First-principles data

With r²SCAN, we obtain for RuW3Ni2Cu2Al8 in Fmmm a density of states within about 0.4 eV of the Fermi level of 0.476 states/eV per atom. With PBEsol, we obtain for Hg incorporated on the In sublattice (Hg_In) (site 1 of 3) in La2RhIn8 in Cmmm, no. 65 (on 1 of 24 sublattice sites) a density of states within about 0.4 eV of the Fermi level of 0.417 states/eV per atom. With AM05, we obtain for Zn incorporated on the Co sublattice (Zn_Co) (next to 6 Co and 6 Ni) in Fe3Co2Ni5 in P3m1, no. 156 (dopant: Zn, 25%) a density of states within about 0.4 eV of the Fermi level of 1.276 states/eV per atom, a spin polarisation near the Fermi level of -30.44 %, a net spin moment of the cell of 24.41 μB and a largest spin moment on one atom of 2.367 μB. Calculations on Mn incorporated on the Ni sublattice (Mn_Ni) in Ni2InO4 in I4_1/amd, no. 141 (on 1 of 8 sublattice sites) with PBEsol yield a density of states within about 0.4 eV of the Fermi level of 0.360 states/eV per atom, a spin polarisation near the Fermi level of 48.26 %, a net spin moment of the cell of 14.99 μB and a largest spin moment on one atom of 2.666 μB. With HSE06, we obtain for a neutral Ga-on-Te antisite defect (Ga_Te) in CuGa2Te4 in I-42m, no. 121 (35-atom supercell) a density of states within about 0.4 eV of the Fermi level of 0.309 states/eV per atom. Calculations on La8Sb5S3 in R-3m, no. 166 with PBEsol yield a density of states within about 0.4 eV of the Fermi level of 0.398 states/eV per atom, a shear modulus (Hill average) of 35.75 GPa, a Young's modulus (Hill average) of 90.85 GPa, an elastic constant C11 of 111.3 GPa, an elastic constant C12 of 35.32 GPa and an elastic constant C13 of 52.16 GPa. Calculations on δ-AuSn with r2SCAN-L yield a density of states within about 0.4 eV of the Fermi level of 0.330 states/eV per atom. Calculations on Al incorporated on the Pd sublattice (Al_Pd) (4-fold site) in hexagonal Pd2Ge in P-62m, no. 189 (dopant: Al, 8.33%) with MS-PBEl yield a density of states within about 0.4 eV of the Fermi level of 0.281 states/eV per atom. With MS1, we obtain for K2NaPb2Cl8 in P-1, no. 2 a density of states within about 0.4 eV of the Fermi level of 0.272 states/eV per atom. With r²SCAN, we obtain for Si incorporated on the C sublattice (Si_C) in Ni3ZnC in Pm-3m, no. 221 (on 1 of 8 sublattice sites) a density of states within about 0.4 eV of the Fermi level of 0.509 states/eV per atom. Calculations on Al incorporated on the Mg sublattice (Al_Mg) (site 3 of 4) in Mg4Pd5Sn6 in Cm, no. 8 (on 1 of 12 sublattice sites) with PBEsol yield a density of states within about 0.4 eV of the Fermi level of 0.387 states/eV per atom. Calculations on SrRh5P2 in Immm, no. 71 with r²SCAN yield a density of states within about 0.4 eV of the Fermi level of 0.542 states/eV per atom, a shear modulus (Hill average) of 62.09 GPa, a Young's modulus (Hill average) of 165.6 GPa, a Poisson's ratio (Hill average) of 0.333, a longitudinal speed of sound in a polycrystal of 5.330 km/s and a transverse speed of sound in a polycrystal of 2.667 km/s.